Calculated properties

With DD-RSH-CAM, we obtain for a zinc-for-cadmium substitution (4-fold site) in Cd2OS [#62] (1 of 16 replaced) a calculated widest gap near the Fermi level of 1.600 eV and a calculated gap between filled and empty levels of 1.600 eV.